Calculated properties

formula	symmetry	system	theory	remark	result
Ba4ZrTaRu2O12	R-3m, no. 166	(0001) in-plane biaxial strain of +1%, no out-of-plane cell relaxation	r2SCAN	-	net spin moment 0.15 μB/atom
Sn6SSeTe4	Cm, no. 8	-	PBEsol	-	cell volume per atom 29.1 Å^3/atom
Sn2PtS6	C2/m, no. 12	-	PET-OMat-S+D3(BJ) (machine-learned potential)	-	Hill shear modulus 28.17 GPa; Young's modulus (Voigt–Reuss–Hill average) 69.19 GPa; Poisson's ratio (Hill) 0.228
Y3Cu3AlIn2	Amm2, no. 38	Amm2 atomic arrangement with 67% mixed pairs	r2SCAN	-	D(E) averaged from about 0.4 eV below to about 0.4 eV above EF 0.481 states/eV per atom
Ta2Nb2Ru5Co	P-1, no. 2	-	PET-OMat-S (machine-learned potential)	-	aggregate shear-wave velocity VS 2.809 km s⁻¹; θD from the mean sound velocity 377.4 K
CoRu2Sb	Fm-3m, no. 225	+3% isotropic strain within the (111) plane	PBEsol	-	D(E) averaged from about 0.2 eV below to about 0.2 eV above EF 1.046 states/eV per atom; avg. Fermi velocity vF 2.115 10⁵ m/s; spin polarization near the Fermi level -43.62 %; largest on-site spin moment 1.829 Bohr magnetons; MAE (positive for easy axis) -0.045 meV per atom; MAE per unit volume (positive for easy-axis anisotropy) -0.495 MJ/m³
HfNb3Si2C6	P3m1, no. 156	-	PBEsol	-	D(E) averaged from about 0.4 eV below to about 0.4 eV above EF 0.399 states/eV per atom
SrAl2S4	I422, no. 97	-	r2SCAN	-	directionally averaged hole effective mass (harmonic mean) 1.381 m₀
C6H4BCl3N2Se	C2/m	at 1.5 GPa	LDA	doubtful	effective mass of electrons 2.67 m₀
Ca2OsBiO6	R-3, no. 148	-3% isotropic strain within the (0001) plane	SevenNet-0 (machine-learned potential)	-	E(ε) − E(0) 17.71 meV per atom; mean biaxial stress (tension positive) -6.758 GPa
La2Bi2In2O	I4/mmm, no. 139	-	HISS	-	cell volume per atom 29.4 Å^3/atom
In4SnSb2Se	I-42m	-	r2SCAN	-	mass density 5.460 g/cm3; average nearest-neighbor distance 2.800 Å; lattice parameter a 6.480 Å; length of lattice vector c 13.05 Å; avg. NN distance at the In site (4 neighbors) 2.812 Å
Al2CuAgO4	P-6m2	-	SevenNet-l3i5 (machine-learned potential)	-	cell volume per atom 10.8 Å^3/atom
Fe3Pt2Ni	P3m1, no. 156	-	SevenNet-l3i5 (machine-learned potential)	-	Hill shear modulus 47.66 GPa; Young's modulus (Voigt–Reuss–Hill average) 135.4 GPa; elastic stiffness constant C11 328.0 GPa; elastic stiffness constant C12 276.8 GPa; elastic stiffness constant C13 225.2 GPa; elastic stiffness constant C33 455.9 GPa
Ti4C2SnPb	P2/m	-	HSE06	-	calculated bandgap 0.00 eV
HfMoN2	P-6m2, no. 187	-	r2SCAN	-	D(E) averaged from about 0.2 eV below to about 0.2 eV above EF 0.354 states/eV per atom
BaAuAgGe2	I-4m2, no. 119	-	HSE06	-	D(E) averaged from about 0.2 eV below to about 0.2 eV above EF 0.299 states/eV per atom
NiCuGaAl	F-43m, no. 216	-	HSEsol+SOC	-	D(E) averaged from about 0.2 eV below to about 0.2 eV above EF 0.171 states/eV per atom; avg. Fermi velocity vF 13.91 10⁵ m/s
V2Al	I4/mmm, no. 139	-	LDA	doubtful: it includes the strain energy of another functional's geometry	formation enthalpy -0.17 eV/atom
NbSbO5	P4/nmm	on the lattice of NbVO5	r2SCAN	-	elastic stiffness constant C33 132.4 GPa; elastic stiffness constant C44 45.57 GPa; Poisson's ratio (Hill) 0.366; polycrystalline longitudinal elastic wave velocity vl 5.808 km s⁻¹; aggregate shear-wave velocity VS 2.667 km s⁻¹; θD from the mean sound velocity 376.8 K
Nb2C	Pnma, no. 62	-	PET-OMat-S (machine-learned potential)	-	cell volume per atom 14.3 Å^3/atom
AuGaSe2	P-4m2, no. 115	-	r²SCAN0	-	calculated bandgap 0.79 eV
Cs2PbTe2	Ibam, no. 72	-	PBEsol	-	cell volume per atom 49.1 Å^3/atom
Sc5Al	P-62m, no. 189	-	OFR2	-	cell volume per atom 22.5 Å^3/atom